According to r²SCAN, the Ba<sub>5</sub>Ga<sub>2</sub>Al<sub>3</sub>Sn (10-10) surface (space group P-6m2, No. 187) (outermost layer a half-occupied layer of Ba, subsurface 2 Al) has a work function of 2.1 eV.